Calculated properties

Q: What does PBE0-D3(BJ) on r2SCAN+rVV10 geometries give for the reaction Si-O + NH3 → Si-NH2 + H-O of one molecule with one Si-O bond in amorphous ZrSiO4 (at one 1.64 Å bond picked as typical, with the attacked Si bonded to 4 O, and the leaving O to 2 Si at an angle of 120° to the bond) (remark: not checked against measurements; a learned potential made the glass; other bonds change too; the search is unsure in glasses with a metal)?
A: The encounter complex energy relative to the infinitely separated molecule and glass is -0.63 eV.

Q: What does HSE06-D3(BJ)//r2SCAN+rVV10 with a ωB97M-V cluster correction give for the reaction SiH(NMe2)3 → SiH(NMe2)2* + NMe2* (dissociative adsorption) on fully dehydroxylated α-quartz SiO2(0001) surface terminated by siloxane bridges (A_cell = 1.44 nm²) (remark: not checked against measurements)?
A: The reactant E_ad (negative for exothermic adsorption) is -0.60 eV.

Q: What does rev-vdW-DF2 give for the clean GaN(10-10) surface with an adsorbed Re_5 cluster (most stable structure located, not reacted with the substrate) (remark: the same calculation in r2SCAN+rVV10 missed its lab check; a larger cell may hold a lower, longer shape; rests on an intact structure that is metastable against reacting with the surface)?
A: The cluster binding energy per atom vs. separated adatoms on the surface (positive = bound) is 1.78 eV, the single-atom removal energy, referenced to an isolated adatom on the surface is 2.45 eV and the dissociation energy into adsorbed 3-atom and 2-atom clusters is 2.90 eV.

Task: estimate the DD-r2SCAN + one-dimensional multiphonon theory with HSE06 coupling result for a N interstitial defect in HfZrO4 in Pc, no. 7 (M_tot = 0 μ_B at q = -1, M_tot = 1 μ_B at q = -2) (remark: one charge is never the lowest (negative U); from an extrapolated curve; such values missed their lab check badly, and real capture can be far faster).
Answer: σ_n (direct multiphonon, 300 K, q = -1) 9.3e-20 cm²

Task: estimate the r2SCAN+rVV10//rev-vdW-DF2 result for Si2Cl6 adsorbed on Si-terminated Mo3Si(110) precovered with 5.2 I per nm² (1.35 nm² cell) (remark: the same calculation in rev-vdW-DF2 missed its lab check on clean surfaces).
Answer: chemisorption or physisorption energy (negative if bound) -0.66 eV

Q: What does r2SCAN give for a Zn atom (bonded to 4 O; 2.78 Å from the defect) at an O vacancy holding one H (charge +1; as H on metal; the missing O was bonded to 3 In; nearest metals In at 2.0 Å, In at 2.1 Å, In at 2.3 Å, Zn at 2.8 Å and Ga at 3.3 Å) in amorphous phase of In-Ga-Zn-O with 3:1:1 cation stoichiometry (remark: not checked against measurements; a learned potential made the glass; includes a lasting rearrangement of the glass; without the cell's charged background, about 0.2 eV higher per unit of positive charge; with the core hole its sign may differ)?
A: The initial-state Zn 1s binding energy relative to the average for zinc in the defect-free film is -0.45 eV and the Zn 1s binding energy shift in the initial-state approximation, relative to the same atom without the defect is 0.04 eV.

Q: What does ωB97X-D3(BJ) give for the transition state of the gas-phase oxygen transfer Cu(acac) + N2O → CuO(acac) + N2 (triplet path, step 2 of 2; acac: acetylacetonate)?
A: The scissile N–O bond distance is 1.55 Å, the Mayer bond index of the N-O bond that the reaction cleaves is 0.74, the d(Cu–O) for the bond formed by the reaction is 1.85 Å and the Mayer bond order of the new Cu–O bond made by the reaction is 0.82.

Task: estimate the r2SCAN result for a Zn atom (neighbours O at 1.85, 1.92 and 1.94 Å; nearest metal Ga at 2.90 Å; 2.46 Å from the defect) at an O vacancy (charge +2; the missing O was bonded to 3 In and 1 Zn; nearest metals In at 2.3 Å, In at 2.3 Å, Zn at 2.5 Å, In at 2.5 Å and Ga at 3.4 Å) in amorphous phase of In-Ga-Zn-O with 3:2:1 cation stoichiometry (remark: such values missed their lab check; a learned potential made the glass; includes a lasting rearrangement of the glass).
Answer: nuclear quadrupole coupling constant C_Q of ⁶⁷Zn 48.1 MHz and asymmetry parameter η of the electric field gradient tensor 0.36